According to SevenNet-l3i5 (machine-learned potential), InGdO3 (space group P3m1) (m/n superlattice, m = 1, n = 1) has a maximum phonon frequency at Γ (simulation cell) of 487.1 cm-1. According to DFT-PBEsol, Rb3Cs3TeSe5 (space group P31m) (m/n superlattice, m = 1, n = 1) has a maximum phonon frequency at Γ (simulation cell) of 240.0 cm-1 and a median optical transition energy E_med of 5.248 eV. According to DFT-HSE06, SrHgBi (space group P63mc) (remark: doubtful) has a maximum phonon frequency at Γ (simulation cell) of 123.3 cm-1. According to PET-OMat-S (machine-learned potential), GaAlTe3 (space group Imm2) (m/n superlattice, m = 1, n = 1) has a maximum phonon frequency at Γ (simulation cell) of 363.5 cm-1.